First-principles data

amorphous In-Ga-Zn oxide (In:Ga:Zn = 4:2:3), O atom (bonded to 2 In and 1 Zn; 3.88 Å from the defect) at an O vacancy holding one H (charge -1; as H on metal; the missing O was bonded to 1 In, 1 Ga and 2 Zn; nearest metals Ga at 1.7 Å, Zn at 2.1 Å, In at 2.5 Å, Zn at 2.9 Å and Zn at 3.5 Å) / LAK on r²SCAN geometries (remark: such values missed their lab check; a learned potential made the glass; it may ionize in a larger cell; metals trap two of the electrons, and in HSE06 such forms are almost never as stable as charge +1) / ¹⁷O QCC (C_Q) 4.61 MHz
amorphous phase of InGaZnO4 (270 K/ps quench), O atom (bonded to 1 In, 1 Ga and 1 Zn at 1.87 to 2.05 Å), quenched structure 7, no defects / r²SCAN with semicore states (remark: such values missed their lab check; a learned potential made the glass) / ¹⁷O QCC (C_Q) 5.46 MHz
amorphous In-Ga-Zn-O (In:Ga:Zn = 2:1:1), O atom (bonded to 1 In and 3 Zn at 1.93 to 2.24 Å), quenched structure 6, no defects / r²SCAN (remark: such values missed their lab check; a learned potential made the glass) / ¹⁷O QCC (C_Q) 4.37 MHz / quadrupolar asymmetry 0.53
amorphous In-Ga oxide (In:Ga = 3:1), O atom (bonded to 2 In and 1 Ga at 1.94 to 2.14 Å), defect-free, quenched sample 1 / r²SCAN (remark: such values missed their lab check; a learned potential made the glass) / ¹⁷O QCC (C_Q) 2.94 MHz / quadrupolar asymmetry 0.46
amorphous In-Ga-Zn oxide (In:Ga:Zn = 1:3:2), O atom (bonded to 1 In and 3 Zn at 1.97 to 2.12 Å), defect-free, quenched sample 1 / LAK on r²SCAN geometries (remark: such values missed their lab check; a learned potential made the glass) / ¹⁷O QCC (C_Q) 1.31 MHz
amorphous In-Ga-Zn-O (In:Ga:Zn = 1:2:1), O atom (bonded to 1 In and 2 Ga; 1.59 Å from the defect) at interstitial H (charge -1; as a hydroxyl; nearest metals Ga at 2.5 Å, Ga at 2.6 Å, Ga at 2.6 Å, In at 2.7 Å and Ga at 3.4 Å) / LAK on r²SCAN geometries (remark: such values missed their lab check; a learned potential made the glass; metals trap two of the electrons, and in HSE06 such forms are almost never as stable as charge +1; includes a lasting rearrangement of the glass) / ¹⁷O QCC (C_Q) 3.24 MHz